Simulation summary

Calculations on Mn3CoP2 [Pmc21] with DFT (r2SCAN) yield a bulk elastic modulus of 167 GPa.

With hybrid DFT (HSE06), we obtain for Y3Zr3TaN8 [R-3m] a computed electronic band gap Eg with SOC included of 0.00 eV.

Calculations on Sr2SeO5 [I4mm] with DFT (r2SCAN) yield an electron effective mass m* of 0.63 m₀.

With DFT (r2SCAN), we obtain for SrAgSi3 [I4mm] an average atomic basin volume of strontium from Bader analysis of 18.2 Å^3, an average atomic basin volume of silver from Bader analysis of 21.8 Å^3 and an average atomic basin volume of silicon from Bader analysis of 19.6 Å^3.

Calculations on Y2Au3Ga [Pmm2] with DFT (r2SCAN) yield a hyperbolic window width of 0.00 eV and a mean imaginary part of the interband dielectric function from 800 to 2500 nm of 40.

With r²SCAN+rVV10, we obtain for ordered Hg0.5Cd0.5Se [R3m] an average atomic basin volume of mercury from Bader analysis of 27.2 Å^3, an average atomic basin volume of cadmium from Bader analysis of 22.3 Å^3 and an average atomic basin volume of selenium from Bader analysis of 32.6 Å^3.

Calculations on C14H17NO5 [P21] with r²SCAN+rVV10 yield a b-axis electron effective mass of 9.0 m₀ and an electron effective mass along the a axis of 43 m₀.

Calculations on La3IrGa3Ge2 [P-62m] with DFT (r2SCAN) yield a spectral reflectance R(λ) at 450 nm of 52 %, a spectral reflectance R(λ) at 550 nm of 53 %, a spectral reflectance R(λ) at 633 nm of 50 % and a spectral reflectance R(λ) at 650 nm of 51 %.

Calculations on VMn11Ga2Al2 [R-3m] with DFT (r2SCAN) yield a shear modulus G of 55.3 GPa, a modulus of elasticity of 139 GPa, a Poisson coefficient of 0.25, a crystal density of 6.09 g/cm³, a bulk modulus under hydrostatic loading of 94.3 GPa and an A^U of 3.2.

Calculations on Tl3SeI [P63/mmc] with r²SCAN+rVV10 yield a V/N of 36.1 Å^3/atom.

With r²SCAN+rVV10, we obtain for Ba3B2S6 [C2/c] a principal EFG component Vzz at the B site of 2.49 ×10²¹ V/m², an asymmetry parameter of the electric field gradient at B of 0.06, a B NQCC (absolute value) of 2.44 MHz and a highest nuclear quadrupole resonance frequency of boron of 1.22 MHz.

Calculations on Sr3Cu4Ga4 [Immm] with DFT (r2SCAN) yield a real part of the dielectric function at 633 nm of -11 and an ε2 at 633 nm of 10.